Simulation summary

Sn5Ge6Si3 (space group R3m) was studied in PET-OMat-S+D3(BJ) (machine-learned potential), where its Hill shear modulus equals 32.86 GPa, its modulus of elasticity (Hill average) equals 81.09 GPa, its elastic constant C11 equals 98.60 GPa, its elastic constant C12 equals 28.54 GPa, its elastic constant C13 equals 22.81 GPa and its elastic constant C33 equals 111.7 GPa.

ZnSnO2 (space group P4/nmm) was studied in rev-vdW-DF2, where its cell volume per atom equals 15.1 Å³ per atom.

Within DFT-PBE, InAl5 (space group P2/m, No. 10) (under uniaxial strain of +2.4% in the [001] direction, other dimensions fixed) (remark: doubtful) is found to have a DOS within ~0.2 eV of EF of 0.372 states/eV per atom and an elastic strain energy of 4.508 meV per atom.

ordered Hf0.25Ti0.75O2 (space group Cm, No. 8) was studied in DFT-PBEsol, where its directionally averaged hole effective mass (harmonic mean) equals 3.089 m_e.

Within DFT-PBE, wurtzite HgTe (space group P63mc) is found to have a lowest zone-center optical phonon frequency (negative if imaginary) of 19.96 cm-1.

SnCdSSe (space group P4/mmm, No. 123) was studied in rVV10, where its cell volume per atom equals 24.8 Å³ per atom.

Te2GeO6 (space group P21/c, No. 14) (+3% uniaxial strain parallel to [001]) was studied in DFT-PBE, where its theoretical E_gap equals 3.57 eV.

RuPdNiSi6 (space group P3m1, No. 156) was studied in DFT (LDA), where its formation energy per atom equals -0.38 eV atom⁻¹.